First-principles data

N12 predicts that barium strontium lead telluride (Ba2SrPbTe4) [P2/m] has an average volume per atom of 39.0 A^3/atom.
rSCAN gives A15 Cr3Pt [Pm-3n] (+2.25% biaxial strain in the (111) plane) a density of states within about 0.2 eV of the Fermi energy of 1.465 states/eV per atom.